First-principles data

Task: estimate the GGA-PBEsol result for Sn₃Be₂Se₄Te in R3m (using the Cd₃Be₂Se₄Te cell parameters).
Answer: mean distance to the nearest neighbour 2.460 Å and mean distance from the Sn site to its 4 nearest neighbours 2.738 Å

Task: estimate the DFT-LDA result for AlBiSiS in P3m1 (remark: doubtful: the gap is so narrow that the bands may be crossed or inverted).
Answer: calculated band gap 0.12 eV